{"compound": "nitrogen substituting for oxygen in amorphous indium gallium zinc oxide (In:Ga:Zn = 3:1:2)", "system": "charge -1, as a nitride ion, with N bonded to In at 2.05 Å, In at 2.12 Å, In at 2.14 Å", "method": "r²SCAN", "remark": "a learned potential made the glass; in a larger cell the conduction band may take its electrons", "largest harmonic vibrational wavenumber with only the defect atoms free to move [cm-1]": 712, "net charge on that N (Bader partitioning) [e]": -1.50}
{"compound": "nitrogen substituting for oxygen in amorphous indium gallium zinc oxide (In:Ga:Zn = 1:1:2)", "system": "charge -1, as a nitride ion, with N bonded to Zn at 1.96 Å, Zn at 2.00 Å, In at 2.04 Å, In at 2.10 Å", "method": "r²SCAN", "remark": "a learned potential made the glass", "largest harmonic vibrational wavenumber with only the defect atoms free to move [cm-1]": 690, "net charge on that N (Bader partitioning) [e]": -1.52}
{"compound": "N dopant at the O site of amorphous In-Ga-O with cation ratio In:Ga = 1:1", "system": "charge -1, as a nitride ion, with N bonded to Ga at 1.90 Å, Ga at 1.92 Å, Ga at 2.07 Å, In at 2.26 Å", "method": "r²SCAN", "remark": "a learned potential made the glass", "largest harmonic vibrational wavenumber with only the defect atoms free to move [cm-1]": 676, "net charge on that N (Bader partitioning) [e]": -1.63}
{"compound": "single F-for-O substitution in amorphous-phase In2O3", "system": "charge +1, as a fluoride ion, with F bonded to In at 2.17 Å, In at 2.23 Å, In at 2.37 Å, In at 2.64 Å", "method": "r²SCAN", "remark": "a learned potential made the glass", "largest harmonic vibrational wavenumber with only the defect atoms free to move [cm-1]": 388, "net charge on that F (Bader partitioning) [e]": -0.81}
{"compound": "O_i in low-density a-InGaZnO4 (ρ = 5.53 g/cm³)", "system": "charge -2, as an oxide ion, with O bonded to Ga at 1.83 Å, In at 2.12 Å, In at 2.27 Å", "method": "r²SCAN", "remark": "a learned potential made the glass", "largest harmonic vibrational wavenumber with only the defect atoms free to move [cm-1]": 652, "net charge on that O (Bader partitioning) [e]": -1.32}
{"compound": "fluorine substituting for oxygen in amorphous indium gallium zinc oxide (In:Ga:Zn = 1:3:2)", "system": "charge +1, as a fluoride ion, with F bonded to Ga at 1.86 Å, Zn at 2.07 Å, Zn at 2.24 Å", "method": "r²SCAN", "remark": "a learned potential made the glass", "largest harmonic vibrational wavenumber with only the defect atoms free to move [cm-1]": 474, "net charge on that F (Bader partitioning) [e]": -0.80}
{"compound": "single F-for-O substitution in amorphous-phase Ga2O3", "system": "charge -1, as a fluoride ion, with two electrons trapped near it, with F bonded to Ga at 1.98 Å, Ga at 2.02 Å", "method": "r²SCAN", "remark": "a learned potential made the glass", "largest harmonic vibrational wavenumber with only the defect atoms free to move [cm-1]": 372, "net charge on that F (Bader partitioning) [e]": -0.80}
{"compound": "F dopant at the O site of amorphous In-Ga-O with cation ratio In:Ga = 1:5", "system": "charge +1, as a fluoride ion, with F bonded to Ga at 1.89 Å, Ga at 2.20 Å", "method": "r²SCAN", "remark": "a learned potential made the glass", "largest harmonic vibrational wavenumber with only the defect atoms free to move [cm-1]": 424, "net charge on that F (Bader partitioning) [e]": -0.80}